Computed values

Q: What does DFT-PBEsol give for V(O)⁰ (4-fold site) in Sr2MgRhO6 (I4/m) (30-atom cell, from the pure elements) (remark: not the ground state)?
A: The formation energy is 1.49 eV.

Q: What does DFT-r2SCAN give for Ni substituting for Fe in V3Fe (Pm-3n) (1 in 8)?
A: The density of states within about 0.4 eV of the Fermi level is 0.784 states/eV per atom.

Task: estimate the rVV10 result for Cl(S) (site 4 of 4) in W3MoS4Se2Te2 (P3m1) (1 in 16).
Answer: substitution energy 1.33 eV

Task: estimate the DFT-r2SCAN result for LiZrSe2 (P-3m1).
Answer: formation energy -1.56 eV/atom

Q: What does DFT-PBEsol give for TiNiAl2 (P3m1)?
A: The elastic constant C13 is 75.83 GPa, the elastic constant C33 is 246.2 GPa, the elastic constant C44 is 51.11 GPa, the Poisson's ratio (Hill average) is 0.306, the longitudinal speed of sound in a polycrystal is 6.395 km/s and the transverse speed of sound in a polycrystal is 3.379 km/s.

Task: estimate the rev-vdW-DF2 result for Pt2Sn2MoWS12 (C2) (remark: doubtful).
Answer: electron effective mass 1.13 m_e

Q: What does HSE12 give for an isolated sheet of Hf2SnSe6 (P-31m) (2 layers)?
A: The ionization potential is 6.52 eV.

Q: What does r2SCAN+rVV10 give for Ge substituting for Sn in MgPbSnS3 (P3m1) (1 in 4)?
A: The substitution energy is 0.53 eV.

Q: What does HISS+SOC give for GaAl2Sb3 (010) (Cc) (13.0 Å film)?
A: The theoretical band gap is 1.24 eV.

Q: What does PET-MAD-S 1.6+D3(BJ) (machine-learned potential) give for an isolated sheet of cadmium chloride (R-3m) (5 layers)?
A: The cleavage energy is 0.24 J/m2.

Q: What does MACE-MPA-0 (machine-learned potential) give for HfFeIr2CoNiGa2 (I212121)?
A: The volume is 14.1 Å³/atom.

Q: What does rev-vdW-DF2 give for Na(Ir)⁰ in NaIrS2 (R-3m) (28-atom cell, from the pure elements) (remark: doubtful: it includes the strain energy of another functional's geometry)?
A: The formation energy is -0.34 eV.

Task: estimate the r2SCAN+D3(BJ) result for SrThBr6 (Pmma).
Answer: lattice constant a 9.228 Å, lattice constant b 4.388 Å, lattice constant c 11.85 Å, density 5.532 g/cm³, mean distance to the nearest neighbour 3.047 Å and mean spacing of the layers 11.85 Å

Task: estimate the DFT-r2SCAN result for Pd2SnPbF12 (R-3m).
Answer: electron effective mass 0.64 m_e

Q: What does DFT-HSE06 give for MoPd12 (001) (Im-3) (3.7 Å film)?
A: The work function is 4.60 eV.

Task: estimate the DFT-r2SCAN result for WTiO4 (001) (P2_1) (10.1 Å film).
Answer: surface energy 1.58 J/m2

Q: What does DFT-HSE06 give for Br(Se) (next to 3 Ta) in a sheet of VTaCSe2 (5.56% Br)?
A: The density of states within about 0.4 eV of the Fermi level is 0.241 states/eV per atom.

Task: estimate the SCAN+rVV10 result for Zr substituting for Nb (site 2 of 2) in Ti3Nb2Al2C3 (R3m) (16.7% Zr).
Answer: density of states within about 0.4 eV of the Fermi level 0.337 states/eV per atom

Q: What does SOGGA give for a (11-20) film of Ti2SnN (about 8 Å thick (on the ordered crystal's own axes))?
A: The work function is 3.59 eV.

Q: What does DFT-r2SCAN give for Fe2Co2Pd (110) (I4/mmm) (7.9 Å film)?
A: The magnetic moment is 1.99 μB/atom.

Task: estimate the PET-OMat-S (machine-learned potential) result for Cu(Zn) in Be2ZnTe3 (Cc) (1 in 6).
Answer: substitution energy 0.68 eV

Q: What does PET-MAD-S 1.6 (machine-learned potential) give for V(Pt)⁰ in Ba2PtGa (R3m) (28-atom cell, from the pure elements)?
A: The formation energy is 2.31 eV.

Task: estimate the DFT (LDA) result for Ag substituting for Ni (5-fold site) in Sr2CuNi3Sb4 (C222) (1 in 9).
Answer: density of states within about 0.4 eV of the Fermi level 0.471 states/eV per atom

Q: What does HSEsol give for Hf4InC2Sb (P-6m2)?
A: The theoretical band gap is 0.00 eV.